Within PBEsol, Ca₃N₃V(001) surface (space group Cmcm) (t_film = 5.0 Å) is found to have an E_vac − E_CBM of 2.1 eV.
A freestanding sheet of BiI₂O₂Y (space group P4mm) (3 layers thick) was studied in rVV10 (remark: doubtful), where its E_vac − E_CBM equals 5.0 eV.